Calculations on wurtzite MgSe (space group P63mc) with the Wannier-Mott model (on r2SCAN's masses and permittivity) (remark: by the Wannier-Mott model) yield a calculated excitonic binding energy entering the optical bandgap of 0.12 eV.
Calculations on ordered Mg<sub>0.25</sub>Hg<sub>0.75</sub>S (space group I-42m, No. 121) with the Wannier-Mott model (on r2SCAN's masses and permittivity) (remark: by the Wannier-Mott model) yield a calculated excitonic binding energy entering the optical bandgap of 0.02 eV.
Calculations on Ag<sub>2</sub>HgGeTe<sub>4</sub> (space group I-4, No. 82) with the Wannier-Mott model (on r2SCAN's masses and permittivity) (remark: by the Wannier-Mott model) yield a calculated excitonic binding energy entering the optical bandgap of 0.00 eV.
Calculations on chalcopyrite silver gallium selenide with the Wannier-Mott model (on r2SCAN's masses and permittivity) (remark: by the Wannier-Mott model) yield a calculated excitonic binding energy entering the optical bandgap of 0.02 eV.